DFT results

Q: What does DFT-r2SCAN give for TiZrSi2O8 (space group I-4m2)?
A: The strong-absorption edge at α = 10 × 10⁴ cm⁻¹ is 3.394 eV, the reflectivity R(λ = 589 nm) is 14.55 %, the refractive index at 589 nm is 2.234, the k at 589 nm is 0.000, the refractive index at 193 nm is 2.078 and the k at 193 nm is 0.818.

Task: estimate the DFT-PBEsol result for Pb3Sn2STe4 (space group Imm2).
Answer: strong-absorption edge at α = 10 × 10⁴ cm⁻¹ 0.915 eV, reflectivity R(λ = 589 nm) 68.32 %, refractive index at 589 nm 4.390, k at 589 nm 5.135, refractive index at 193 nm 1.199 and k at 193 nm 1.871

Q: What does MVS give for a neutral missing O atom (v_O) (next to 1 In and 2 Ta) in indium orthotantalate (space group I4_1md) (simulation box of 24 atoms)?
A: The strong-absorption edge at α = 10 × 10⁴ cm⁻¹ is 2.616 eV, the reflectivity R(λ = 589 nm) is 17.18 %, the refractive index at 589 nm is 2.416, the k at 589 nm is 0.003, the refractive index at 193 nm is 2.268 and the k at 193 nm is 1.372.

Q: What does DFT-r2SCAN give for ZnMg4STe4 (space group P1)?
A: The strong-absorption edge at α = 10 × 10⁴ cm⁻¹ is 3.594 eV, the reflectivity R(λ = 589 nm) is 18.70 %, the refractive index at 589 nm is 2.524, the k at 589 nm is 0.000, the refractive index at 193 nm is 2.095 and the k at 193 nm is 2.055.

Q: What does LAK give for Si2AsNO (space group P21)?
A: The strong-absorption edge at α = 10 × 10⁴ cm⁻¹ is 3.576 eV, the reflectivity R(λ = 589 nm) is 17.99 %, the refractive index at 589 nm is 2.473, the k at 589 nm is 0.000, the refractive index at 193 nm is 2.257 and the k at 193 nm is 1.584.

Task: estimate the DFT-r2SCAN result for Al2In4P2Sb3As (space group Pm).
Answer: strong-absorption edge at α = 10 × 10⁴ cm⁻¹ 1.971 eV, reflectivity R(λ = 589 nm) 37.83 %, refractive index at 589 nm 4.083, k at 589 nm 0.655, refractive index at 193 nm 0.998 and k at 193 nm 2.356

Task: estimate the EV93 result for I substituting for Cl (I_Cl) (site 1 of 2) in NiCs2BrCl5 (space group I4mm) (20% I doping).
Answer: strong-absorption edge at α = 10 × 10⁴ cm⁻¹ 1.456 eV, refractive index at 193 nm 1.916 and k at 193 nm 0.041

Q: What does DFT-PBEsol give for InAl2Cu4BS8 (space group C2)?
A: The strong-absorption edge at α = 10 × 10⁴ cm⁻¹ is 2.383 eV, the reflectivity R(λ = 589 nm) is 28.60 %, the refractive index at 589 nm is 3.283, the k at 589 nm is 0.220, the refractive index at 193 nm is 2.507 and the k at 193 nm is 1.966.

Task: estimate the DFT-r2SCAN result for Ba substituting for Sr (Ba_Sr) in strontium tin oxide (space group Imma) (12.5% Ba doping).
Answer: strong-absorption edge at α = 10 × 10⁴ cm⁻¹ 4.045 eV, reflectivity R(λ = 589 nm) 11.71 %, refractive index at 589 nm 2.040, k at 589 nm 0.000, refractive index at 193 nm 2.331 and k at 193 nm 0.296

Q: What does DFT-r2SCAN give for TiZr3Cd8O16 (space group P2)?
A: The strong-absorption edge at α = 10 × 10⁴ cm⁻¹ is 3.484 eV, the reflectivity R(λ = 589 nm) is 14.40 %, the refractive index at 589 nm is 2.223, the k at 589 nm is 0.000, the refractive index at 193 nm is 1.996 and the k at 193 nm is 1.036.

Task: estimate the DFT-HSE06 result for Ag4SiGeS6 (space group Cm).
Answer: strong-absorption edge at α = 10 × 10⁴ cm⁻¹ 3.006 eV, reflectivity R(λ = 589 nm) 19.01 %, refractive index at 589 nm 2.546, k at 589 nm 0.000, refractive index at 193 nm 2.421 and k at 193 nm 1.364

Q: What does DFT-HSE06 give for Cd4ZnSe5 (space group I-4)?
A: The strong-absorption edge at α = 10 × 10⁴ cm⁻¹ is 3.316 eV, the reflectivity R(λ = 589 nm) is 19.45 %, the refractive index at 589 nm is 2.532, the k at 589 nm is 0.315, the refractive index at 193 nm is 2.503 and the k at 193 nm is 2.018.

Task: estimate the HSE06+D3(BJ) result for SiSbTe3 (space group R-3).
Answer: strong-absorption edge at α = 10 × 10⁴ cm⁻¹ 1.596 eV, reflectivity R(λ = 589 nm) 48.09 %, refractive index at 589 nm 4.842, k at 589 nm 1.784, refractive index at 193 nm 1.359 and k at 193 nm 1.898

Task: estimate the DFT-PBEsol result for ZrZnCu2Se4 (space group I-42m).
Answer: strong-absorption edge at α = 10 × 10⁴ cm⁻¹ 1.737 eV, reflectivity R(λ = 589 nm) 43.46 %, refractive index at 589 nm 4.255, k at 589 nm 1.578, refractive index at 193 nm 1.971 and k at 193 nm 1.667

Q: What does DFT (LDA) give for BiIr2SbSe2 (space group P2_1)?
A: The strong-absorption edge at α = 10 × 10⁴ cm⁻¹ is 1.400 eV, the reflectivity R(λ = 589 nm) is 52.91 %, the refractive index at 589 nm is 4.933, the k at 589 nm is 2.589, the refractive index at 193 nm is 1.503 and the k at 193 nm is 2.371.

Task: estimate the SCAN0 result for ZnMg4SSe4 (space group P1).
Answer: strong-absorption edge at α = 10 × 10⁴ cm⁻¹ 5.449 eV, reflectivity R(λ = 589 nm) 12.25 %, refractive index at 589 nm 2.077, k at 589 nm 0.000, refractive index at 193 nm 2.938 and k at 193 nm 0.928

Q: What does GW (G0W0 from HSE06) give for KNa3H4S4 (space group P1)?
A: The strong-absorption edge at α = 10 × 10⁴ cm⁻¹ is 6.794 eV, the reflectivity R(λ = 589 nm) is 4.853 %, the refractive index at 589 nm is 1.565, the k at 589 nm is 0.000, the refractive index at 193 nm is 1.854 and the k at 193 nm is 0.135.

Q: What does BEEF-vdW give for elemental tin (space group P4_32_12)?
A: The strong-absorption edge at α = 10 × 10⁴ cm⁻¹ is 0.716 eV, the reflectivity R(λ = 589 nm) is 65.85 %, the refractive index at 589 nm is 3.972, the k at 589 nm is 4.670, the refractive index at 193 nm is 0.512 and the k at 193 nm is 2.033.
In experiments on Sn (I41/amd), the refractive index is 1.48 (at 589 nm, reflected light polarization).

Q: What does DFT-r2SCAN give for lead oxymolybdate (space group I4mm)?
A: The strong-absorption edge at α = 10 × 10⁴ cm⁻¹ is 2.724 eV, the reflectivity R(λ = 589 nm) is 18.55 %, the refractive index at 589 nm is 2.513, the k at 589 nm is 0.000, the refractive index at 193 nm is 2.150 and the k at 193 nm is 1.047.
As measured, Pb2MoO5 (C2/m) has a refractive index of 2.226 (mean index).

Task: estimate the optB88-vdW result for Si (space group P43212).
Answer: strong-absorption edge at α = 10 × 10⁴ cm⁻¹ 1.813 eV, reflectivity R(λ = 589 nm) 58.90 %, refractive index at 589 nm 7.102, k at 589 nm 1.863, refractive index at 193 nm 0.753 and k at 193 nm 2.708
Experimentally, Si (Fd-3m) has a refractive index of 3.5 (at 1300 nm).

Task: estimate the TASK result for Ti2PbSnO6 (space group I4mm).
Answer: strong-absorption edge at α = 10 × 10⁴ cm⁻¹ 3.371 eV, reflectivity R(λ = 589 nm) 16.15 %, refractive index at 589 nm 2.344, k at 589 nm 0.000, refractive index at 193 nm 2.585 and k at 193 nm 1.075

Task: estimate the r2SCAN-L result for SnMgGeO3 (space group Cm).
Answer: strong-absorption edge at α = 10 × 10⁴ cm⁻¹ 2.625 eV, reflectivity R(λ = 589 nm) 20.06 %, refractive index at 589 nm 2.622, k at 589 nm 0.000, refractive index at 193 nm 1.806 and k at 193 nm 1.270

Task: estimate the HSE12s result for Rb2Al2SeS3 (space group P1).
Answer: strong-absorption edge at α = 10 × 10⁴ cm⁻¹ 5.141 eV, reflectivity R(λ = 589 nm) 10.55 %, refractive index at 589 nm 1.962, k at 589 nm 0.000, refractive index at 193 nm 2.728 and k at 193 nm 0.950

Task: estimate the TPSSh result for BaSrLa2Cu2S6 (space group Amm2).
Answer: strong-absorption edge at α = 10 × 10⁴ cm⁻¹ 3.521 eV, reflectivity R(λ = 589 nm) 19.92 %, refractive index at 589 nm 2.612, k at 589 nm 0.001, refractive index at 193 nm 2.593 and k at 193 nm 1.429